MoP (space group P-6m2), Rh on P's site by DFT (r2SCAN) (remark: not checked against measurements) → solution energy (against bulk Rh and bulk P) 3.60 eV
cubic AuAl2 (space group #225), Cu atom occupying an Au lattice site (CuAu) by optB86b-vdW on r2SCAN geometries (remark: not checked against measurements) → solution energy (against bulk Cu and bulk Au) 0.82 eV
one excess Y atom in organosilicate low-k dielectric (SiCOH) with 1/4 of bridges as CH2, total charge +2, EF halfway between the band edges, sample mean over cells with the metal at each cell's lowest-energy site by r2SCAN+rVV10 on r2SCAN geometries (remark: not checked against measurements; the glass is a bond-switching model) → solution energy (against bulk Y) 0.88 eV, solution energy (against a free Y atom) -3.46 eV
tetragonal TiAlN2 (space group #141), C interstitial defect (C_{i}), preferred site, C from CH4 with H2 evolution by PBEsol on rescaled r2SCAN geometries (remark: not checked against measurements) → solution energy (without zero-point energy) 6.17 eV, solution energy (with zero-point energy from r2SCAN) 5.67 eV
excess Ni atom dissolved in methylated organosilicate (SiCOH), one –CH3 per Si, total charge +2, EF halfway between the band edges, sample mean over cells with the metal at each cell's lowest-energy site by DD-PBE0 on r2SCAN geometries (remark: not checked against measurements; the glass is a bond-switching model) → solution energy (against a free Ni atom) -0.19 eV
tetragonal CuAl2 (space group #140), K atom occupying an Al lattice site (KAl), chemical-potential range limited by precipitation of the pure elements or by vacancies forming spontaneously, without other compounds as competing phases by optB86b-vdW on r2SCAN geometries (remark: not checked against measurements) → solution energy (Cu-rich, K from bulk K) 2.06 eV, solution energy (Al-rich, K from bulk K) 2.30 eV
an extra Pt atom in organosilicate glass (SiCOH) with CH2 as a quarter of its bridges, charge +2, Fermi level at mid-gap, mean over cells' lowest sites by HSE06 on r2SCAN geometries (remark: not checked against measurements; the glass is a bond-switching model) → solution energy (against a free Pt atom) 1.43 eV
additional rhodium atom in the amorphous Y2Si2O7 matrix, in the 0 charge state, mean over the most stable site of each cell by r2SCAN+rVV10 on r2SCAN geometries (remark: not checked against measurements; a learned potential made the glass) → solution energy (against bulk Rh) 2.97 eV, solution energy (against a free Rh atom) -2.81 eV
hexagonal NbN (space group #187), Cd atom occupying a N lattice site (CdN) by PBEsol on r2SCAN geometries (remark: not checked against measurements; a structure wasn't relaxed in its final electronic state) → solution energy (against bulk Cd and N2) 12.49 eV
RhSi (space group Pnma), Ti on Rh's site, rich limits set by the pure elements or spontaneous vacancies, ignoring other compounds by DFT (r2SCAN) (remark: not checked against measurements) → solution energy (Rh-rich, Ti from bulk Ti) 1.06 eV, solution energy (Si-rich, Ti from bulk Ti) -0.63 eV
additional gold atom in the amorphous WN matrix, optimized from starting points in the largest free-volume pockets, avg. over sites by PBEsol on r2SCAN geometries (remark: not checked against measurements; a learned potential made the glass; an estimate, as the glass settled further at some sites) → solution energy (against bulk Au) 0.97 eV
orthorhombic TiSi2 (space group #63), bound N–vacancy pair, with the vacancy on the Si site,, energetically preferred Si site, 3 Si and 2 Ti around N, vacancy creation energy counted, N supplied by NH3 giving off H2, removed Si transferred to its elemental reservoir by PBEsol on rescaled r2SCAN geometries (remark: not checked against measurements) → solution energy (without zero-point energy) 2.70 eV, solution energy (with zero-point energy from r2SCAN) 2.30 eV
TiSi2O6 glass, one Cl2 molecule, lowest-energy site in one cell, centered 2.89 Å from the nearest atom of the pristine glass, shortest contact Cl–O 2.83 Å by PBE0-D3(BJ) on r2SCAN+rVV10 geometries (remark: not checked against measurements; a learned potential made the glass; for the intact gas, which may also react with the glass) → solution energy (from the free gas, negative if bound) -0.58 eV
additional platinum atom in the amorphous TiSi matrix, optimized from starting points in the largest free-volume pockets, avg. over sites by PBEsol on r2SCAN geometries (remark: not checked against measurements; a learned potential made the glass) → solution energy (against bulk Pt) -1.23 eV
additional iridium atom in the amorphous TiO2 matrix, total charge +2, EF halfway between the band edges, sample mean over cells with the metal at each cell's lowest-energy site by r2SCAN+rVV10 on r2SCAN geometries (remark: not checked against measurements; a learned potential made the glass) → solution energy (against bulk Ir) 1.01 eV, solution energy (against a free Ir atom) -6.57 eV
cubic ScAl (space group #221), Co atom occupying a Sc lattice site (CoSc) by PBEsol on r2SCAN geometries (remark: not checked against measurements; may not be converged with the cell's size) → solution energy (against bulk Co and bulk Sc) 0.87 eV
orthorhombic IrSi (space group #62), Cr atom occupying an Ir lattice site (CrIr) by optB86b-vdW on r2SCAN geometries (remark: not checked against measurements) → solution energy (against bulk Cr and bulk Ir) 1.06 eV
hexagonal TaSi2 (space group #180), Sc atom occupying a Si lattice site (ScSi), chemical-potential range limited by precipitation of the pure elements or by vacancies forming spontaneously, without other compounds as competing phases by DFT (r2SCAN) (remark: not checked against measurements) → solution energy (Ta-rich, Sc from bulk Sc) 0.63 eV, solution energy (Si-rich, Sc from bulk Sc) 1.32 eV
interstitial Zn solute atom in amorphous Si:H with c_H = 10 at.%, total charge +2, EF halfway between the band edges, sample mean over cells with the metal at each cell's lowest-energy site by PBEsol on r2SCAN geometries (remark: not checked against measurements; a learned potential made the glass; charge or spin leaves the guest in some cells; the glass settled further in some cells) → solution energy (against bulk Zn) 0.73 eV, solution energy (against a free Zn atom) -0.85 eV
interstitial Ti atom in a-SiOₓ (x = 1.5), total charge +3, EF halfway between the band edges, sample mean over cells with the metal at each cell's lowest-energy site by HSE06 on r2SCAN geometries (remark: not checked against measurements; the glass is a bond-switching model; the glass settled further in some cells) → solution energy (against a free Ti atom) 1.13 eV
amorphous silicon nitride with excess silicon and 13 at.% incorporated H (SiN:H, simulated as Si52N56H16), one NH3 molecule, energetically preferred site in one glass model, centered 2.41 Å from the nearest atom of the unperturbed network, closest approach H–H at 2.11 Å by r2SCAN on r2SCAN+rVV10 geometries (remark: not checked against measurements; the glass is a bond-switching model; for the intact gas, which may also react with the glass) → solution energy (from the free gas, negative if bound) -0.17 eV
orthorhombic Ni2Si (space group #62), Al atom occupying a Ni lattice site (AlNi), most stable of the symmetry-inequivalent sites by optB86b-vdW on r2SCAN geometries (remark: not checked against measurements) → solution energy (against bulk Al and bulk Ni) 0.85 eV
additional scandium atom in the amorphous Si2N2O matrix, total charge +3, EF halfway between the band edges, sample mean over cells with the metal at each cell's lowest-energy site by PBEsol on r2SCAN geometries (remark: not checked against measurements; a learned potential made the glass; the guest binds to a flaw of the glass in some cells) → solution energy (against bulk Sc) 0.43 eV, solution energy (against a free Sc atom) -4.10 eV
cubic Al (space group #225), substitutional Ir impurity (IrAl) by RPBE on r2SCAN geometries (remark: not checked against measurements) → solution energy (against bulk Ir) -1.82 eV